DFT results

| Formula | Symmetry | System | Functional | Remark | Result |
|---|---|---|---|---|---|
| formation of the SiHFI⁺/H⁻ ion pair in electron collisions with free SiH2FI molecules | - | - | B2GP-PLYP-D3(BJ)//ωB97X-D3(BJ) | not checked against measurements | thermodynamic threshold energy at 0 K 10.96 eV |
| wurtzite gallium mononitride | - | Pb_Ga, defect charge +1, conc. 1E20 cm-3, w/o free-carrier scattering, directional avg. | HSE06 (partly with r2SCAN force constants) + T-matrix and Boltzmann transport | the same calculation in r2SCAN missed its lab check on dopants that give free carriers; the defect's scattering is probably a little low; from a small supercell, whose images affect the defect strongly | κ_lat(200 K) 136 W/(m·K); κ_lat(400 K) 81.4 W/(m·K); κ_lat(600 K) 60.0 W/(m·K) |
| lithium metaniobate | R3c | LiNbO3-type phase, uniaxially strained normal to (0001), no Poisson relaxation | DFT (r2SCAN) | - | lowest normal-mode frequency of a small supercell at tensile strain ε = 9% (centre-of-mass translations omitted, negative for an unstable mode) 3.05 THz |
| the reaction SiH3I* → SiH3* + I* on Si-terminated tetragonal WSi2(112) | - | - | rev-vdW-DF2 | - | length of the breaking Si-I bond in the transition state 2.62 Å; absolute value of the transition-state imaginary frequency, frozen slab 110 cm-1; net Bader charge of the adsorbate at the transition state 0.00 e; ΔZPE‡ (forward) -0.02 eV |
| amorphous InGaO_x (In/Ga = 3/1) | - | O atom (bonded to 4 In; 2.51 Å from the defect) at interstitial H (charge +1; as a hydroxyl; nearest metals In at 2.6 Å, In at 2.7 Å, In at 2.8 Å, In at 2.9 Å and In at 3.0 Å) | DFT (r2SCAN) | such values missed their lab check; a learned potential made the glass; includes a lasting rearrangement of the glass | ¹⁷O quadrupole coupling C_Q (eQV_zz/h) 2.44 MHz; asymmetry parameter η of the electric field gradient tensor 0.65 |
| wurtzite aluminium nitride | P6_3mc | N_Al, total magnetic moment 2 μB for q = -2 and 1 μB for q = -3, metastable configuration at q = -3 | HISS | such values missed their lab check | reorganisation energy λ for q = -2, starting at the q = -3 equilibrium geometry 1.48 eV; Huang–Rhys factor in charge state -2, starting from the geometry of charge state -3 38; effective vibrational energy ħΩ of the charge -2 state along the -2/-3 configuration coordinate 35 meV; reorganisation energy λ for q = -3, starting at the q = -2 equilibrium geometry 1.76 eV; Huang–Rhys factor in charge state -3, starting from the geometry of charge state -2 24; effective vibrational energy ħΩ of the charge -3 state along the -2/-3 configuration coordinate 71 meV |
| monoclinic HfO2(-111) hydroxylated to 2.3 bridged and 2.3 terminal OH groups/nm² | - | F atom (in F4HMoO; bonded to Mo, and to Hf of the surface; one of 2 alike) of the adsorbed product of the step O-MoF5* + H2O → O-MoF4(OH)* + HF (earlier: MoF6 binds at O-H and loses F as HF), at a coverage of 0.76/nm² | r2SCAN ΔSCF on r2SCAN+rVV10 geometries | its lab check passed, but had no case like this; the product may have lower forms | F 1s BE (vs. E_vac of the adsorbate-free surface, one-point calibration to experiment) 690.15 eV |
| the reaction Ru(EtCp)(dmpd)* + O* → Ru(dmpd)* + cyclo[C(CH2CH3)(O)CHCHCHCH]* on Ru(10-15) | - | dmpd: 2,4-dimethylpentadienyl | rev-vdW-DF2 | the saddle is only one stage's, and another may be higher; a lower path, on which other bonds change too, may exist; the barrier may be far too high, as the path may not begin at the reactant's lowest pose; DFT didn't follow the whole path | length of the breaking Ru-C bond in the transition state 2.83 Å; length of the forming C-O bond in the transition state 1.44 Å; absolute value of the transition-state imaginary frequency, frozen slab 70 cm-1; net Bader charge of the adsorbate at the transition state -0.75 e; ΔZPE‡ (forward) -0.02 eV |
| low-density amorphous InGaZnO4 (5.24 g/cm³) | - | In atom (neighbours O at 2.07, 2.09, 2.20, 2.22 and 2.32 Å; nearest metal Zn at 2.82 Å; 5.71 Å from the defect) at an O vacancy holding one H (charge 0; as H on metal; the missing O was bonded to 1 In, 1 Ga and 1 Zn; nearest metals Zn at 2.1 Å, Ga at 2.2 Å, In at 2.3 Å, Zn at 2.8 Å and In at 3.0 Å) | DFT (r2SCAN) | not checked against measurements; a learned potential made the glass; this method's Ga and In couplings were 30 to 70% too small in two measured radicals; the isotropic part lacks core polarization; this form is never the stable one in HSE06 | A_iso(¹¹⁵In) 59.7 MHz; principal value of A(¹¹⁵In) with the smallest magnitude 59.2 MHz; principal value of A(¹¹⁵In) with the second-largest magnitude 59.4 MHz; ¹¹⁵In A-tensor principal value (largest by absolute value) 60.5 MHz |
| dissociative attachment process e + BBrI2 → Br⁻ + BI2 in the gas phase | - | - | PBE0-D3(BJ)//ωB97X-D3(BJ) | not checked against measurements | thermodynamic threshold energy at 0 K 0.87 eV |
| dissociative attachment of a free electron to NbO(OH)2 (gas phase, products Nb(OH)2⁻ and O) | - | - | CCSD(T)//ωB97X-D3(BJ) | not checked against measurements; some of this molecule's thresholds have a large triples correction; spin-contaminated | thermodynamic threshold energy at 0 K 6.88 eV |
| SiCl3F* → SiCl3* + F* on the Si-terminated tetragonal MoSi2(112) surface | - | - | r2SCAN+rVV10//rev-vdW-DF2 | not checked against measurements | reaction energy with each species adsorbed separately -1.29 eV |
| solid AlF3 | R-3c | etch reaction AlF3(s) + 3 CH3SH(g) → Al(SCH3)3(g) + 3 HF(g) | r2SCAN+rVV10 | - | overall ΔE per removed atom 5.70 eV |
| amorphous indium gallium zinc oxide with an atomic ratio of In:Ga:Zn = 1:1:4 | - | Zn atom (bonded to 3 O and 1 H; to 4 O without the defect; 1.77 Å from the defect) at an O vacancy holding one H (charge +1; as H on metal; the missing O was bonded to 1 In and 3 Zn; nearest metals Zn at 1.7 Å, Zn at 1.9 Å, In at 2.2 Å, Zn at 2.5 Å and Ga at 3.6 Å) | DFT (r2SCAN) | such values missed their lab check; a learned potential made the glass | ⁶⁷Zn quadrupole coupling C_Q (eQV_zz/h) -19.1 MHz; asymmetry parameter η of the electric field gradient tensor 0.85 |
| regular Zn–O bond near the interface between amorphous InGaZnO4 and amorphous HfO2 on top of it | - | 0.4 Å into the amorphous HfO2 from interface 1, total charge 0, reaction: among the atoms of Zn-O + HF, a step that breaks Ga-O, Ga-O, Zn-O, Zn-O, O-H, Hf-O and Hf-O and forms Zn-O, O-H and Hf-O | r2SCAN+rVV10 | one path at one site in one model; a more direct path may be much lower; more than one step, with one saddle converged; not checked against measurements | forward reaction barrier 1.87 eV; reverse activation energy 2.02 eV |
| alpha-quartz silicon(IV) oxide | P3_221 | Au_Si, spin-polarized, total moment 2 μB at charge state +1 and 1 μB at charge state 0 | DD-r2SCAN | - | ε(0/+) − E_v 2.30 eV; E_c − ε(0/+) 8.28 eV |
| β-gallia | - | Zn_Ga, charge 0, spin 1/2, on the Ga site with 4 O at a mean 1.84 Å, about Cs symmetry, nucleus: O with 1 Zn at 2.02 Å and 2 Ga at 2.04 to 2.05 Å, with the most spin | hybrid DFT (HSE06) | - | atomic p spin population ρ_p (PAW sphere) 0.696 electrons |
| aqueous Si-O scission with F⁻ as the etching species (SiF3-OSi(OSiH3)3 cluster for SiO2) | - | 3 extra explicit H2O, [etchant] = 1 M, associative pathway | r2SCAN-D4/SMD//B3LYP-D4 | this method missed its lab check; the change with temperature is unreliable | common logarithm of the transition-state theory (TST) rate per bond per second in 1 molar etchant at 80 °C 7.4 |
| zinc-blende BAs | - | Cu on the B site | DFT (r2SCAN) | - | Q_Bader(Cu), q = 0 0.07 e; Q_Bader(Cu), q = -2 0.00 e |
| substrate-free film of 10 cation layers cut parallel to (11-20) from a wurtzite-type ZnO crystal (P63mc) | - | NH substituted for O on both faces, 1 per face per 29 Å² cell | r2SCAN+rVV10 | not checked against measurements | tensile surface stress along the 5.20 Å in-plane lattice vector (compression negative) -1.18 N/m; surface stress σ_s perpendicular to the 5.20 Å cell vector (negative if compressive) -0.23 N/m; magnitude of the surface shear stress along the 5.20 Å cell edge 0.00 N/m |
| (100) surface of β-ZrF4 with one ZrF4 unit added | - | ligand transfer F* + SiCl4 → Cl* + SiFCl3, which hands Cl to the added Zr atom (originally bonded to 6 F), 1.54 nm² supercell | HSE06-D3(BJ)//r2SCAN+rVV10 | not checked against measurements | adsorption energy of the reactant in the initial state, negative when bound -0.53 eV; energy of reaction between the separated reactants and the separated products -0.23 eV; energy of reaction from the isolated reactants to the adsorbed products, without desorption -0.78 eV; product desorption energy 0.55 eV |
| intermetallic Al8Mo3 | C2/m | Al on Mo's site paired with one Mo vacancy, β = 101° | RPBE + transition-state theory with r2SCAN vibrations | the same calculation in r2SCAN missed its lab check on diffusion in compounds; a lower path may exist; uses lower magnetic states in which it wasn't relaxed | log10 of the defect diffusion coefficient along the b axis in cm²/s at 300 °C -33.6 |
| gaseous CoF2(NH2) | - | name: amidodifluorocobalt | r2SCAN-D4//ωB97X-D3(BJ) | - | quintet-to-triplet electronic energy change 0.39 eV |
| the gas-phase dissociative electron attachment e⁻ + RuH2(PF3)3 → RuH2(PF3)2 + PF3⁻ | - | - | r2SCAN-D4//ωB97X-D3(BJ) | not checked against measurements | thermodynamic threshold energy at 0 K 2.11 eV |
| aqueous cleavage of the Si-Si bond of SiH(OH)-SiH2 in the ring SiH(OH)(SiH2)3 (a cluster model of amorphous silicon) by HF2⁻ | - | 3 extra explicit H2O, [etchant] = 1 M, associative pathway | LC-ωPBE-D3(BJ)/SMD//B3LYP-D4 | this method missed its lab check | product-complex free energy at 25 °C, referenced to the free reactants -134.8 kJ mol⁻¹ |
| clean CoSi2(111) surface with Si–Co–Si trilayer termination | - | reacted F2 (split into 2 × F (on Si)), at a coverage of 0.91/nm² | r2SCAN on r2SCAN+rVV10 geometries | other products may be lower | Φ_(surface+adsorbate) 5.45 eV |
| amorphous SiOCN with 11 at.% H (Si40O40N18C10H14 model) | - | reaction Si-C + H2O → Si-OH + H-C of one molecule with one Si-C bond, one representative bond, r = 1.88 Å, attacked atom Si (neighbors O ×2, N ×1, C ×1), leaving atom C (neighbors H ×2, Si ×2, angles to the bond 106°/106°/129°) | r2SCAN on r2SCAN+rVV10 geometries | the same calculation in r2SCAN+rVV10 missed its lab check on reaction energies; the glass is a bond-switching model | overall reaction energy from the free gas molecule and guest-free glass to the product (negative if downhill) 0.28 eV |
| SiO2 on Si0.75Ge0.25(110) strained to Si | - | Si dangling bond (backed by three Si, a centre of the Pb family) near the interface, 0.7 Å into the Si0.75Ge0.25 from interface 2, total charge +1, reaction: Si-H + H in a bond of the channel → bare Si + H2 | HISS | one path at one site in one model; the H2 is bound to the site; an end point may not be fully relaxed; the same calculation in HSE06 missed its lab check | forward reaction barrier 1.02 eV; reverse activation energy 0.75 eV; E_FS − E_IS 0.27 eV |
| gas-phase dissociation Co(OMe) → Co + OCH3 | - | - | ωB97M-V//ωB97X-D3(BJ) | not checked against measurements; a ground state's spin is unsure; spin-contaminated | bond dissociation energy D_0 3.09 eV |
| NbOsTe4 (niobium osmium telluride) | Pmn2_1 | relaxed using the r2SCAN functional, a the shortest axis and c the longest | r2SCAN with spin–orbit coupling + Boltzmann transport with a constant relaxation time | the same calculation in r2SCAN missed its lab check on Hall coefficients for a constant mean free path; without dispersion, so weakly bound layers or chains may lie too far apart; so anisotropic that a polycrystal's value can lie far from the mean | low-field Hall coefficient R_0 for H ∥ a at T = 295 K 15.4 ×10⁻¹⁰ m³/C; low-field Hall coefficient R_0 for H ∥ b at T = 295 K 21.5 ×10⁻¹⁰ m³/C; R_H (ordinary, B → 0, B ∥ c, T = 295 K, negative if electron-like) 7.31 ×10⁻¹⁰ m³/C; low-field ordinary Hall constant at 295 K, averaged over field directions (positive if hole-like) 14.7 ×10⁻¹⁰ m³/C |
| V3B2 (vanadium boride) | P4/mbm | - | PBEsol + Boltzmann transport | the same calculation in r2SCAN missed its lab check | a-axis electron mean free path at 295 K, ρλ/ρ_ph 14.4 nm; λ_c at 295 K, electron mean free path from (ρλ)_c/ρ_ph,c 14.9 nm; current-weighted electron mean free path along the a axis at 295 K 16.1 nm; λ_e along c (current-weighted, T = 295 K) 16.2 nm |
| In_W substitutional defect in amorphous W2N | - | averaged over sites | PBEsol on r2SCAN geometries | not checked against measurements; a learned potential made the glass | E_sub (vs. bulk In and bulk W) 1.08 eV |